Simulation summary

## HfTi2AlB [P4/mmm]
HSE06 hybrid DFT results
electronic DOS in a window of about ±0.2 eV centered on the Fermi energy: 0.421 states/eV per atom

## HgSnSe [Cmme], -1% equibiaxial strain in (001)
r2SCAN+rVV10 results
electronic DOS in a window of about ±0.2 eV centered on the Fermi energy: 0.129 states/eV per atom
strain energy: 2.111 meV/atom
average in-plane stress (tensile positive): -1.303 GPa

## KNaO [Cmce]
HSE06 hybrid DFT results
remark: without LO-TO splitting
maximum zone-center phonon frequency (no LO-TO splitting): 411 cm-1

## FeNi<sub>2</sub>MgN [P4/mmm]
PBEsol+SOC results
electronic DOS in a window of about ±0.2 eV centered on the Fermi energy: 1.049 states/eV per atom
largest on-site spin moment: 1.766 μB
maximum absolute local orbital moment: 0.096 μB